First-principles data

Compound & Space group & System & Theory & Remark & Result \\
\hline
Os & P6₃/mmc, no. 194 & vacancy-mediated rhodium diffusion, replacing osmium, with an osmium-site vacancy as its partner & r²SCAN & - & Bader charge of Rh (at the transition state) -0.13 e; magnetic moment of Rh (at the transition state) 0 μB; relaxation volume (at the transition state) -1.0 Å³; shortest Rh-Os distance (at the transition state) 2.68 Å \\
C1 W2 & P3̄1m, no. 162 & rhodium interstitial migration & r²SCAN & - & Bader charge of Rh (at the transition state) -0.52 e; magnetic moment of Rh (at the transition state) 0 μB; relaxation volume (at the transition state) 14.9 Å³; shortest Rh-C distance (at the transition state) 2.27 Å; shortest Rh-W distance (at the transition state) 2.33 Å \\
single interstitial Rh atom in a-Y₂Si₂O₇ & - & charge 0 e, most stable site in each amorphous cell, cell-averaged & r²SCAN & a learned potential made the glass & Bader charge of Rh -0.03 e; net spin moment 1 μB \\
Au & Fm3̄m, no. 225 & substitutional rhodium impurity & r²SCAN & - & Bader charge of Rh 0.15 e; magnetic moment of Rh 0 μB; relaxation volume -3.7 Å³; shortest Rh-Au distance 2.88 Å \\
TaN & P-6m2 & Rh on N's site & r²SCAN & - & Bader charge of Rh -1.09 e; magnetic moment of Rh 0 μB; relaxation volume 15.3 Å³; shortest Rh-Ta distance 2.38 Å; shortest Rh-N distance 2.94 Å \\
isolated Rh atom dissolved in a-SiOC (9% C, no H) & - & charge state +1, averaged over cells & r²SCAN & the glass is a bond-switching model & Bader charge of Rh (at the transition state of migration) 0.22 e; net spin moment (at the transition state of migration) 0.7 μB; distance from Rh to its nearest atom (at the transition state of migration) 2.09 Å; strain energy of the glass (at the transition state of migration) 2.54 eV \\
an extra Rh atom in amorphous Al2SiO5 & - & charge +1, mean over cells & r²SCAN & a learned potential made the glass & Bader charge of Rh (at the transition state of migration) 0.56 e; net spin moment (at the transition state of migration) 1 μB; distance from Rh to its nearest atom (at the transition state of migration) 2.10 Å; strain energy of the glass (at the transition state of migration) 0.86 eV \\
an extra Rh atom in amorphous TeO2 & - & charge +3, mean over cells' lowest sites & r²SCAN & a learned potential made the glass & Bader charge of Rh 1.35 e; net spin moment 0.0 μB \\